DFT results

* rock-salt sodium bromide, at 3 GPa: GLLB-SC hole mass (harmonic mean over directions) 1.055 m_e
* ordered Sn0.5Ge0.5O2 (space group #9), on the lattice of SnSiO4: PBE+D3(BJ) calculated smallest direct gap 2.869 eV
* Pt3Ni4 (space group #12), spins alternating (010) planes: PBE largest spin moment on one atom 0.219 μB, energy relative to the ferromagnetic start 53.49 meV per Ni atom
* GdScO3 (space group Pnma), +1.6% uniaxial strain along [010], other dimensions held: PBEsol mean distance to the nearest neighbour 2.128 Å, shortest distance from Gd to its first shell of neighbours 2.258 Å, longest distance from Gd to its first shell of neighbours 2.913 Å
* Mn2CrO4 (space group Cc): r2SCAN net magnetic moment 0.00 μB/atom; vs expt.: Mn2CrO4 (spinel): saturation moment per atom 0.154 μB
* W3Nb (space group #65): MACE-MPA-0 (machine-learned potential) shear modulus (Hill average) 124.8 GPa, Young's modulus (Hill average) 331.9 GPa, Poisson's ratio (Hill average) 0.330, longitudinal speed of sound in a polycrystal 5.507 km/s, transverse speed of sound in a polycrystal 2.777 km/s, elastic Debye temperature 363.9 K
* TiMoCo6 (space group #187), +2.4% biaxial strain in the (0001) plane, other dimensions held: LDA density of states within about 0.2 eV of the Fermi level 1.097 states/eV per atom
* B2NP (space group #35): PBE+D3(BJ) mean electron effective mass 0.42 m_e
* W6C5 (space group #12): PBEsol volume 10.8 Å³/atom
* Cr3ReSi4 (space group #146): PBEsol (remark: doubtful) net magnetic moment 0.11 μB/atom
* PbSi4CGe4 (space group #160): PBEsol volume 21.1 Å³/atom
* Li2LaBiS4 (space group #12): mBJ calculated smallest direct gap 2.846 eV